First-principles data

r2SCAN predicts that a Zn atom (neighbours O at 1.87, 1.91 and 1.93 Å; nearest metal Ga at 3.16 Å; 2.49 Å from the defect) at interstitial H (charge 0; as H on metal; nearest metals Zn at 1.7 Å, In at 2.2 Å, Zn at 2.5 Å, Ga at 2.8 Å and In at 3.1 Å) in low-density amorphous structure of InGaZnO$_{4}$ at 5.24 grams per cubic centimetre (remark: a learned potential made the glass; the structure isn't a minimum in HSE06; the isotropic part lacks core polarization; this form is never the stable one in HSE06) has an isotropic ⁶⁷Zn hyperfine coupling of -8.0 MHz, a principal ⁶⁷Zn hyperfine value (smallest in size) of -7.3 MHz, a principal ⁶⁷Zn hyperfine value (middle in size) of -8.0 MHz and a principal ⁶⁷Zn hyperfine value (largest in size) of -8.6 MHz.